DFT results

Task: estimate the r²SCAN ΔSCF on r²SCAN+rVV10 geometries result for a C atom (in C14H18Ru; bonded to 3 C and Ru) of reacted Ru(EtCp)2 (rearranged) on bare Ru(0001) (coverage 0.99 per nm²) (remark: not checked against measurements; other products may be lower; a charge-transfer final state, so the main line may lie higher).
Answer: core-level C 1s binding-energy shift (relative to C bonded to 3 C and Ru in gaseous Ru(EtCp)2, after adding the adsorbate-free surface's work function) -0.24 eV and final-state (screening) part of the C 1s shift (relative to C bonded to 3 C and Ru in gaseous Ru(EtCp)2, after adding the adsorbate-free surface's work function) -2.00 eV